DFT results

* freestanding ZrO2 membrane with (100) faces and 6 cation layers, derived from the polar oIII polymorph (Pca2_1), polar axis [001], 2 added O (peroxo) per side per 26 Å² cell: one-shot HSE06 on r2SCAN+rVV10 orbitals and geometries (remark: not checked against measurements) E_surf (mean of both faces, relative to the crystal and free O2 at 0 K) 2.02 J/m^2, energy with respect to the bulk monoclinic (P21/c) phase and isolated O2 at 0 K 603.6 meV per cation, energy of the parent bulk crystal relative to the bulk monoclinic (P21/c) phase 62.4 meV per cation, adsorption energy per O atom as peroxide, relative to the bare film and O2 (negative if favorable) 0.521 eV, Δ(E_vac − E_VBM) relative to the bare film (bulk VBM, mean of the two faces) 1.22 eV
* freestanding Hf0.5Zr0.5O2 membrane with (101) faces and 8 cation layers, derived from the polar oIII polymorph (Pca2_1), P ∥ c, alternating Hf/Zr planes, 3 H2O(ads) per face and 1 H⁺ moved (P+ face → P− face) per 37 Å²: r2SCAN+rVV10 (remark: not checked against measurements) E_surf (mean of both faces, relative to the crystal and free H2O at 0 K) -0.09 J/m^2, energy with respect to the bulk monoclinic (P21/c) phase and isolated H2O at 0 K 12.9 meV per cation, energy of the parent bulk crystal relative to the bulk monoclinic (P21/c) phase 38.7 meV per cation, reaction energy per cell of the bare film taking up H2O (negative when exothermic) -10.553 eV
* freestanding HfO2 membrane with (101) faces and 4 cation layers, derived from the polar oIII polymorph (Pca2_1), polar c axis, OH⁻ groups added to the positive face and H⁺ ions to the negative face, 1 of each per 36 Å² surface cell: LDA on r2SCAN+rVV10 geometries (remark: not checked against measurements) E_surf (mean of both faces, relative to the crystal and free H2O at 0 K) 1.38 J/m^2, energy with respect to the bulk monoclinic (P21/c) phase and isolated H2O at 0 K 831.2 meV per cation, energy of the parent bulk crystal relative to the bulk monoclinic (P21/c) phase 48.6 meV per cation, formation energy per pair of surface charges from the clean film and H2O (negative when energetically favoured) -2.913 eV